Calculated properties

- clean monoclinic HfO2(001) slab, surface Hf atom (bonded to 6 O; 0.9 Å below the adsorbate-free surface's top heavy atom) beside reacted SiH3(NiPr2) (split into C6H16NSi (on Hf and O) and H (on Hf)), adsorption density 0.95 nm⁻²: HSE06 ΔSCF on r2SCAN+rVV10 geometries (remark: its lab check passed, but had no case like this; the surface is metastable, as it has a lower form; its calibration, in a metal, may not carry over; other products may be lower; less sure for a transition metal in a compound) core-level Hf 4f7/2 binding energy (from the vacuum level of the adsorbate-free surface, calibrated to one measured line) 22.06 eV